Computed values

a mean-field microkinetic model on rev-vdW-DF2 (worse than guessing on published processes) predicts that CoSi$_{2}$-on-CoSi$_{2}$(111) thermal ALD (Si-terminated starting surface, Co(CH$_{2}$CHCH$_{2}$)(CO)$_{3}$ pulse, then SiH$_{4}$ pulse, then H$_{2}$ pulse) (doses: 10 Pa for 2 s then 100 Pa for 10 s then 100 Pa for 10 s, with 5 s purges) (remark: this model missed its lab check; growth from the precursor alone may be false; the model has no sink for the precursor's carbon, so any that stays limits growth; unlimited, CVD-like growth from an endless supply of gas, with solid C favoured) has a net number of Co atoms deposited per unit area per cycle at 300 °C of 3.9 atoms/nm², a net number of Si atoms deposited per unit area per cycle at 300 °C of 7.7 atoms/nm², a net number of Co atoms deposited per unit area per cycle at 400 °C of 12 atoms/nm² and a net number of Si atoms deposited per unit area per cycle at 400 °C of 23 atoms/nm².

a mean-field microkinetic model on RPBE//rev-vdW-DF2 (worse than guessing on published processes) predicts that thermal ALD of CoSi on the cobalt/silicon-terminated (100) face of CoSi with Co(acac)2 in the first half-cycle and SiH$_{3}$CH$_{3}$ in the second (doses: 10 Pa for 2 s then 100 Pa for 10 s, with 5 s purges, acac: acetylacetonate) (remark: this model missed its lab check; growth from the precursor alone may be false; the model has no sink for the precursor's carbon, so any that stays limits growth; no growth of CoSi; that may be false, as this functional puts deposition too far uphill) has a net number of Co atoms deposited per unit area per cycle at 400 °C of 0.00 atoms/nm² and a net number of Si atoms deposited per unit area per cycle at 400 °C of 0.00 atoms/nm².